DFT results

ordered Hf0.5Zr0.5SSe (space group #8), two-dimensional (2D) nanosheet, 1 layer thick / DFT-r2SCAN (remark: doubtful) / IP 6.20 eV
ordered GaSe0.5S0.5 (space group #186), two-dimensional (2D) nanosheet, 1 layer thick / LDA+SOC (remark: doubtful) / IP 6.07 eV
(11-20) Ge2 Se1 Sn1 Te2 surface (space group #156), t_film = 6.3 Å / DFT-PBEsol / IP 4.64 eV
Mg1 P2 S6 Sn1 (space group #5), two-dimensional (2D) nanosheet, 1 layer thick / HSE06@PBE / IP 6.07 eV
(11-20) F6 Rb2 Sn1 surface (space group #164), t_film = 9.3 Å / RPBE / IP 8.01 eV
As2 Se3, two-dimensional (2D) nanosheet / vdW-DF2 / IP 5.35 eV
S1 Se1 Zr1 (space group #156), two-dimensional (2D) nanosheet, 1 layer thick / DFT (LDA) (remark: doubtful) / IP 5.99 eV
Ge1 Sb2 Te4, Bi substituting for Sb (site 1 of 2) in a sheet, 1/8 substitution / MS2 (remark: doubtful) / IP 4.64 eV
Pb6SSe5 (space group C2/m), (010) surface, 19.7 Å film / DFT-PBE / IP 4.54 eV
(001) Al1 O4 P1 surface (space group #4), t_film = 4.5 Å / DFT-PBEsol / IP 8.28 eV
(11-20) As2 Be2 Ca1 surface (space group #164), t_film = 5.7 Å / optB86b-vdW / IP 4.31 eV
PbS, sheet / optB88-vdW / IP 4.62 eV